Calculations on Ir2TiHfSi4 (space group Pm) with r2SCAN yield an average DOS within approximately ±0.2 eV of the Fermi level of 0.493 states/eV per atom.